crystal  space group  functional  remark  result
tetragonal YB2C2  I4/mcm, tetragonal  r2SCAN  -  electrical resistivity at 300 K 15 uOhm cm
orthorhombic CsRbPdH4  Pmmm, orthorhombic  HSE06  -  calculated lowest direct bandgap 2.908 eV
TiZn3Ga3  R-3m  r2SCAN+SOC  -  formation enthalpy -0.2 eV per atom
orthorhombic Pb2CdS3  Immm, orthorhombic  PBEsol  doubtful  electron band mass 0.19 mₑ